Relaxed structures from a DFT study of the reaction MoO2I2* → MoO2I* + I* on Mo(110) precovered with 7.1 CH3 per nm²

They can include metastable forms and reference structures, such as a clean host or a free molecule. Learned potentials proposed many of the starting structures, and made any amorphous part.

A slab (C8H24Mo64), relaxed in rev-vdW-DF2 with the first 32 atoms held:
96
Lattice="10.9074 0 0 -3.6358 10.2836 0 0 0 25" pbc="T T F"
Mo 0 0 6
Mo 2.727 0 6
Mo 5.454 0 6
Mo 8.181 0 6
Mo -0.909 2.571 6
Mo 1.818 2.571 6
Mo 4.545 2.571 6
Mo 7.272 2.571 6
Mo -1.818 5.142 6
Mo 0.909 5.142 6
Mo 3.636 5.142 6
Mo 6.363 5.142 6
Mo -2.727 7.713 6
Mo 0 7.713 6
Mo 2.727 7.713 6
Mo 5.454 7.713 6
Mo 0.909 1.285 8.226
Mo 3.636 1.285 8.226
Mo 6.363 1.285 8.226
Mo 9.089 1.285 8.226
Mo 0 3.856 8.226
Mo 2.727 3.856 8.226
Mo 5.454 3.856 8.226
Mo 8.181 3.856 8.226
Mo -0.909 6.427 8.226
Mo 1.818 6.427 8.226
Mo 4.545 6.427 8.226
Mo 7.272 6.427 8.226
Mo -1.818 8.998 8.226
Mo 0.909 8.998 8.226
Mo 3.636 8.998 8.226
Mo 6.363 8.998 8.226
Mo 8.193 0 10.437
Mo 3.616 5.149 10.434
Mo -0.008 7.727 10.435
Mo 1.841 10.263 10.431
Mo 0.006 0.009 10.457
Mo 1.842 2.576 10.475
Mo 4.54 2.577 10.467
Mo 7.283 2.555 10.454
Mo 10.002 2.554 10.482
Mo 0.92 5.145 10.451
Mo 6.365 5.134 10.498
Mo 9.084 5.133 10.451
Mo 2.718 7.739 10.464
Mo 5.448 7.72 10.468
Mo 8.154 7.711 10.458
Mo -0.905 10.272 10.485
Mo 3.671 1.265 12.543
Mo -0.985 6.411 12.532
Mo 6.43 1.329 12.583
Mo 9.169 1.28 12.641
Mo 0.045 3.865 12.57
Mo 5.409 3.904 12.598
Mo 1.78 6.381 12.576
Mo 4.568 6.423 12.632
Mo 6.338 8.935 12.614
Mo -1.818 9.021 12.625
Mo 3.54 9.036 12.616
Mo 2.719 3.837 12.743
Mo 8.177 3.886 12.722
Mo 7.251 6.429 12.715
Mo 0.872 1.264 12.768
Mo 0.884 8.985 12.812
C 6.524 2.926 14.365
C 1.428 4.851 14.407
C 8.663 5.587 14.413
C 5.926 7.367 14.411
C 2.806 2.046 14.461
H 1.303 5.964 14.599
H -1.243 6.072 14.624
H 4.86 7.016 14.634
H 5.876 8.483 14.637
C -0.582 8.891 14.644
C 10.434 1.308 14.666
H 6.331 1.859 14.688
H 0.408 4.433 14.667
H 8.879 4.513 14.695
H -1.719 8.884 14.716
C 2.335 8.954 14.661
H 3.463 9.054 14.732
H 9.306 1.196 14.757
H 3.656 1.387 14.776
H 5.663 3.516 14.789
H 3.082 3.026 14.9
H 1.912 1.688 15.005
H 7.402 3.222 14.968
H -0.096 0.442 15.237
H -0.26 2.233 15.229
H 8.026 5.959 15.23
H -0.285 7.97 15.17
H 2.119 8.034 15.226
H 1.979 9.818 15.247
H 2.058 4.539 15.254
H 6.481 6.972 15.276
H -0.3 9.745 15.277
